First-principles data

formula; symmetry; method; remark; average distance from the As site to its first coordination shell [Å]
La3B2C2As2; C2/m; r²SCAN; -; 1.906
FePtAs6; C2/m; r²SCAN; -; 2.468
AuAs3O6; P2/m; GGA-PBEsol; -; 2.268
C18H12As4; P-1; r2SCAN+D3(BJ); doubtful: the cells may differ in a second way, such as a distortion that only some of them made, so their differences needn't come from the stated change; 1.846